First-principles data

cubic Nb3S (No. 223)
functional: PBEsol+DMFT
theoretical band gap: 0.00 eV

rhombohedral MgY4Zn2Al (No. 166)
functional: DFT-PBEsol
elastic constant C33: 126.3 GPa
elastic constant C44: 26.83 GPa
Poisson's ratio (Hill average): 0.276
longitudinal speed of sound in a polycrystal: 4.577 km/s
transverse speed of sound in a polycrystal: 2.547 km/s
elastic Debye temperature: 296.0 K

tetragonal rubidium calcium trichloride(101) surface (No. 127), 8.7 Å thick layer
functional: HSE12
ionization energy: 8.31 eV

tetragonal AgIn5(110) surface (No. 123), 6.9 Å thick layer
functional: DFT (r2SCAN)
work function: 4.14 eV